Calculated properties

HSE06@PBE gives a (001) film of MgO (about 8 Å thick) an E_vac − E_CBM of 1.3 eV.

GGA-PBEsol gives a (101̄0)-oriented AuCu₃Sn₄ surface (space group P3̄m1) (film thickness 7.2 Å) an average distance from each atom to its closest neighbor of 2.566 angstrom, a separation of the film's two opposite outermost atomic planes of 5.718 angstrom and a min. internuclear distance of 2.461 angstrom.

GGA-PBE gives a (010)-oriented PtCuSn₂ surface (space group Pnnm) (film thickness 3.5 Å) a WF of 4.3 eV.

HSE06@PBE predicts that a (110)-oriented Cs₂Au₂Br₃Cl₃ surface (space group Fmm2) (film thickness 4.0 Å) (remark: doubtful: the k-mesh, or the interpolation on it, may be too coarse) has a computed E_gap of 2.3 eV.

MACE-MPA-0 (machine-learned potential) gives a neutral Zr-on-Hf antisite in HfZrO4 (space group Pc) (24-atom cell, from the pure elements) an energy of formation of 0.6 eV.

GGA-PBEsol predicts that the (001) surface of TiNbN2 (space group I41/amd) (4.3 Å film) has a γ_surf of 1.5 J/m2.

r²SCAN gives ordered Ge₀.₂₅Si₀.₇₅ (space group R3̄) a density of electronic states g(E) within roughly 0.4 eV on either side of the Fermi level of 0.092 states/eV per atom.

PBE+D3 predicts that a Ga atom occupying a Ge lattice site (Ga_Ge) (site 1 of 3) in ordered Ge₀.₇₅Si₀.₂₅O₂ (space group Pmmm) (1 out of 9) has a computed maximum gap around the Fermi energy of 2.300 eV and a computed energy gap between occupied and unoccupied states of 0.000 eV.